Me-amd adsorbed on Al/Ni-terminated NiAl(110) precovered with 4.9 CN per nm², 1.64 nm² cell, Me-amd: N,N'-dimethylacetamidinate by rev-vdW-DF2 -> shortest bond from adsorbate N to surface Al 1.94 Å, longest C-N bond length within the adsorbate 1.47 Å, C-C bond length within the adsorbate 1.51 Å